First-principles data

crystal & space group & method & result & measured \\
\hline
ZnGaAsS & Pmn2_1, no. 31 & r2SCAN+rVV10 & density 4.80 g/cm³; ΔE vs. competing phases 38 meV/atom; atomization energy per atom 3.38 eV/atom & - \\
radium palladium phosphide RaPd2P4 & I4/mmm, no. 139 & DFT-r2SCAN & density 6.55 g/cm³; ΔE vs. competing phases 29 meV/atom; atomization energy per atom 4.03 eV/atom; electronic DOS g(E_F) 0.26 per eV per atom & - \\
tungsten iron boride W2FeB2 & Immm, no. 71 & DFT-r2SCAN & density 14.30 g/cm³; ΔE vs. competing phases 16 meV/atom; atomization energy per atom 6.96 eV/atom; electronic DOS g(E_F) 0.41 per eV per atom & - \\
NaCaAsO4 & Pnma, no. 62 & DFT-r2SCAN & density 3.37 g/cm³; ΔE vs. competing phases -46 meV/atom; atomization energy per atom 4.79 eV/atom & - \\
Dy2FeSi2 & C2/m & DFT-r2SCAN & density 7.54 g/cm³; ΔE vs. competing phases 20 meV/atom; electronic DOS g(E_F) 0.41 per eV per atom & - \\
yttrium cobalt boride YCo4B & P6/mmm, no. 191 & DFT-PBEsol & density 7.84 g/cm³; ΔE vs. competing phases 18 meV/atom; electronic DOS g(E_F) 1.28 per eV per atom & - \\
strontium gold tin sulfide SrAu2SnS4 & I222, no. 23 & r2SCAN+rVV10 & density 6.07 g/cm³; ΔE vs. competing phases 57 meV/atom; atomization energy per atom 3.97 eV/atom & - \\
GaCrTeO6 & P4_2nm, no. 102 & r2SCAN+U & density 6.12 g/cm³; ΔE vs. competing phases 0 meV/atom & - \\
GeI3 & R-3, no. 148 & r2SCAN+rVV10 & density 4.45 g/cm³; ΔE vs. competing phases 0 meV/atom; atomization energy per atom 2.38 eV/atom & - \\
rock-salt PbTe & - & rev-vdW-DF2 & density 8.03 g/cm³; ΔE vs. competing phases -234 meV/atom & density = 8.22 g/cm³ (rock-salt) \\
full-Heusler Fe2VSi & - & DFT-r2SCAN & density 7.10 g/cm³; ΔE vs. competing phases -20 meV/atom; atomization energy per atom 5.03 eV/atom; electronic DOS g(E_F) 0.36 per eV per atom & - \\
scandium titanium nitride ScTi2N & Cmmm, no. 65 & DFT-r2SCAN & density 4.25 g/cm³; ΔE vs. competing phases 77 meV/atom; atomization energy per atom 5.57 eV/atom; electronic DOS g(E_F) 0.88 per eV per atom & - \\
LaCo3GeC & P6/mmm, no. 191 & DFT-r2SCAN & density 8.50 g/cm³; ΔE vs. competing phases 134 meV/atom; atomization energy per atom 5.13 eV/atom; electronic DOS g(E_F) 0.27 per eV per atom & - \\
chalcopyrite CaGeN2 & - & DFT-r2SCAN & density 4.45 g/cm³; ΔE vs. competing phases 7 meV/atom; atomization energy per atom 4.68 eV/atom & - \\
Th4BS3 & Cmmm, no. 65 & DFT-r2SCAN & density 9.16 g/cm³; ΔE vs. competing phases 3 meV/atom; atomization energy per atom 6.51 eV/atom; electronic DOS g(E_F) 0.53 per eV per atom & - \\
hafnium titanium nitride HfTi5N6 & C2/m, no. 12 & DFT-r2SCAN & density 7.03 g/cm³; ΔE vs. competing phases 21 meV/atom; atomization energy per atom 6.79 eV/atom; electronic DOS g(E_F) 0.41 per eV per atom & - \\
zinc molybdenum nitride ZnMoN2 & P6_3mc, no. 186 & DFT-r2SCAN & density 7.49 g/cm³; ΔE vs. competing phases 8 meV/atom; atomization energy per atom 4.60 eV/atom & - \\
aluminum vanadium fluoride Al2VF9 & P-3m1, no. 164 & r2SCAN+U & density 3.04 g/cm³; ΔE vs. competing phases 22 meV/atom & - \\
PbZnF6 & R-3 & DFT-r2SCAN & density 5.80 g/cm³; ΔE vs. competing phases -32 meV/atom; atomization energy per atom 3.49 eV/atom & - \\
L10 TiGa & - & r2SCAN+rVV10 & density 6.38 g/cm³; atomization energy per atom 4.52 eV/atom; electronic DOS g(E_F) 0.604 per eV per atom & - \\
ScGeSe3 & Cmc2_1, no. 36 & DFT-r2SCAN & density 4.73 g/cm³; ΔE vs. competing phases 108 meV/atom; atomization energy per atom 4.12 eV/atom; electronic DOS g(E_F) 0.23 per eV per atom & - \\
Ag2ZrTeO6 & R-3, no. 148 & DFT-r2SCAN & density 7.16 g/cm³; ΔE vs. competing phases 2 meV/atom; atomization energy per atom 4.67 eV/atom & - \\
CsNaZn3O4 & Cm & DFT-r2SCAN & density 5.41 g/cm³; ΔE vs. competing phases 20 meV/atom; atomization energy per atom 3.49 eV/atom & - \\
Ba3Cr2MoO9 & P63/mmc & DFT-r2SCAN & density 6.41 g/cm³; ΔE vs. competing phases -50 meV/atom; atomization energy per atom 5.74 eV/atom & - \\